CaCdMgZn2 (space group I-4m2) by r2SCAN meta-GGA (remark: without LO-TO splitting) → top zone-centre optical mode 227 cm⁻¹
CsCuNa4O2Se (space group P4/mmm) by DFT-LDA → harmonic mean of the directional hole effective masses 0.506 m₀
CdHf4Rh (space group P4/mmm), in the unit cell of Hf4RhIn by r2SCAN meta-GGA → mean NN distance 2.957 Å, ⟨d⟩ from the Cd site to its 12 NNs 3.154 Å
Cu2HgPbS4 (space group I-42m), +1% biaxial strain in the (001) plane by GGA-PBEsol → lowest ω_opt(Γ) (< 0 if imaginary) 47.36 cm⁻¹
cesium hexafluoroaurate (space group R-3) by r2SCAN meta-GGA → formation energy -1.7 eV/atom
FeGa2N3Zr6 (space group C2/m) by GGA-PBEsol → lowest ω_opt(Γ) (< 0 if imaginary) 55.57 cm⁻¹
Ag2BiCl6Tl (space group R3), biaxial ε∥ = +2%, (0001) plane by r2SCAN meta-GGA → calculated band gap Eg 3.1 eV
NiSc2Zn3 (space group R-3m) by GGA-PBEsol → bulk modulus B0 108 GPa